r2SCAN meta-GGA run on tetragonal AuNiTi2 (P4mm, tetragonal), Mn_Ni, site fraction 1/8 finished: lattice constant a = 3.186 Å, lattice constant c = 6.012 Å, mean distance from the doped site to its 14 nearest neighbours = 2.879 Å, change in volume per atom = 1.080 %